Computed values

Calculations on CuNOF4 [Cc] with r2SCAN+rVV10 yield a shear modulus of 13 GPa and a Young modulus of 34 GPa.
Calculations on NaSrBi [P-62m, No. 189] with DFT (r2SCAN) yield a shear modulus of 22 GPa and a Young modulus of 52 GPa.
Calculations on RbBePO4 [Pna21] with DFT (r2SCAN) yield a shear modulus of 38 GPa and a Young modulus of 95 GPa.
Calculations on Sc4SnSb3 [Pm-3m, No. 221] with r2SCAN+rVV10 yield a shear modulus of 32 GPa and a Young modulus of 84 GPa.
With DFT (r2SCAN), we obtain for ErWB4 [Pbam] a shear modulus of 208 GPa and a Young modulus of 483 GPa.
Calculations on InSnS2 [R-3m, No. 166] with DFT (PBEsol) yield a shear modulus of 20 GPa and a Young modulus of 55 GPa.
Calculations on magnesium bismuthate [P321, No. 150] with DFT (r2SCAN) yield a shear modulus of 55 GPa and a Young modulus of 144 GPa.
With DFT (r2SCAN), we obtain for Sc3Zr4Tc16Zn [P3m1, No. 156] a shear modulus of 45 GPa and a Young modulus of 127 GPa.
Calculations on Ca2PbS3 [P-3m1, No. 164] with r2SCAN+rVV10 yield a shear modulus of 39 GPa and a Young modulus of 97 GPa.
Calculations on TiNb2C3 [P-3m1, No. 164] with DFT (r2SCAN) yield a shear modulus of 211 GPa and a Young modulus of 512 GPa.
With r2SCAN+rVV10, we obtain for Mg5Pt5Sb [P3m1, No. 156] a shear modulus of 28 GPa and a Young modulus of 77 GPa.
With r2SCAN+rVV10, we obtain for Sn2S3 [R-3m] a shear modulus of 20 GPa and a Young modulus of 50 GPa.
Calculations on LuCuO2 [R-3m] with DFT (r2SCAN) yield a shear modulus of 40 GPa and a Young modulus of 110 GPa.
Calculations on Fe2P-type Pd2Ge with DFT (r2SCAN) yield a shear modulus of 44 GPa and a Young modulus of 122 GPa.
With r2SCAN+rVV10, we obtain for Ga3Al6Sb5As4 [Imm2, No. 44] a shear modulus of 38 GPa and a Young modulus of 95 GPa.
Calculations on NaAgIn2O4 [P63/mmc, No. 194] with DFT (r2SCAN) yield a shear modulus of 38 GPa and a Young modulus of 103 GPa.